DFT results

Task: estimate the r2SCAN+rVV10 result for AgGa2Se4 (P-42m, No. 111).
Answer: absorption cross section per unit volume of a small sphere in water from 400 to 700 nm 5.0 μm²/μm³ and absorption cross section per unit volume of a small sphere in water from 700 to 1350 nm 15 μm²/μm³

Q: What does r²SCAN give for Tb2Ni3B6 (Cmmm)?
A: The absorption cross section per unit volume of a small sphere in water from 400 to 700 nm is 19 μm²/μm³ and the absorption cross section per unit volume of a small sphere in water from 700 to 1350 nm is 4.7 μm²/μm³.

Task: estimate the r²SCAN result for Nb3InC (Cmcm, No. 63).
Answer: absorption cross section per unit volume of a small sphere in water from 400 to 700 nm 13 μm²/μm³ and absorption cross section per unit volume of a small sphere in water from 700 to 1350 nm 4.8 μm²/μm³

Task: estimate the r²SCAN result for CaLaIn (P6_3/mmc, No. 194).
Answer: absorption cross section per unit volume of a small sphere in water from 400 to 700 nm 21 μm²/μm³ and absorption cross section per unit volume of a small sphere in water from 700 to 1350 nm 4.3 μm²/μm³

Task: estimate the r²SCAN result for Ba3Mg8Zn3 (Immm, No. 71).
Answer: absorption cross section per unit volume of a small sphere in water from 400 to 700 nm 22 μm²/μm³ and absorption cross section per unit volume of a small sphere in water from 700 to 1350 nm 4.8 μm²/μm³

Q: What does r²SCAN give for ordered Mg0.5Zn2.5Pt (Immm, No. 71)?
A: The absorption cross section per unit volume of a small sphere in water from 400 to 700 nm is 20 μm²/μm³ and the absorption cross section per unit volume of a small sphere in water from 700 to 1350 nm is 3.7 μm²/μm³.

Q: What does r²SCAN give for MnCuAuZn (F-43m, No. 216)?
A: The absorption cross section per unit volume of a small sphere in water from 400 to 700 nm is 28 μm²/μm³ and the absorption cross section per unit volume of a small sphere in water from 700 to 1350 nm is 4.4 μm²/μm³.

Q: What does r2SCAN+U give for TmFe2O4 (C2/m, No. 12)?
A: The absorption cross section per unit volume of a small sphere in water from 400 to 700 nm is 3.4 μm²/μm³ and the absorption cross section per unit volume of a small sphere in water from 700 to 1350 nm is 9.1 μm²/μm³.

Q: What does r²SCAN give for CaY2Cu2Al7 (R-3m, No. 166)?
A: The absorption cross section per unit volume of a small sphere in water from 400 to 700 nm is 13 μm²/μm³ and the absorption cross section per unit volume of a small sphere in water from 700 to 1350 nm is 4.4 μm²/μm³.

Q: What does r²SCAN give for Y3CBi (P4/mbm, No. 127)?
A: The absorption cross section per unit volume of a small sphere in water from 400 to 700 nm is 18 μm²/μm³ and the absorption cross section per unit volume of a small sphere in water from 700 to 1350 nm is 9.0 μm²/μm³.

Q: What does r²SCAN give for SrHf2S4 (Cmcm, No. 63)?
A: The absorption cross section per unit volume of a small sphere in water from 400 to 700 nm is 13 μm²/μm³ and the absorption cross section per unit volume of a small sphere in water from 700 to 1350 nm is 13 μm²/μm³.

Task: estimate the r²SCAN result for LaCuGa4 (Cmcm).
Answer: absorption cross section per unit volume of a small sphere in water from 400 to 700 nm 13 μm²/μm³ and absorption cross section per unit volume of a small sphere in water from 700 to 1350 nm 3.4 μm²/μm³

Task: estimate the r²SCAN result for Y2CH2 (P-3m1, No. 164).
Answer: absorption cross section per unit volume of a small sphere in water from 400 to 700 nm 16 μm²/μm³ and absorption cross section per unit volume of a small sphere in water from 700 to 1350 nm 3.7 μm²/μm³

Q: What does r²SCAN give for Pd5SbSe (P4/mmm, No. 123)?
A: The absorption cross section per unit volume of a small sphere in water from 400 to 700 nm is 20 μm²/μm³ and the absorption cross section per unit volume of a small sphere in water from 700 to 1350 nm is 6.2 μm²/μm³.

Task: estimate the r²SCAN result for Sc2MgAu2 (P4/mbm, No. 127).
Answer: absorption cross section per unit volume of a small sphere in water from 400 to 700 nm 25 μm²/μm³ and absorption cross section per unit volume of a small sphere in water from 700 to 1350 nm 5.7 μm²/μm³

Task: estimate the r²SCAN result for Pd2AuIn2 (P4/mbm, No. 127).
Answer: absorption cross section per unit volume of a small sphere in water from 400 to 700 nm 19 μm²/μm³ and absorption cross section per unit volume of a small sphere in water from 700 to 1350 nm 6.4 μm²/μm³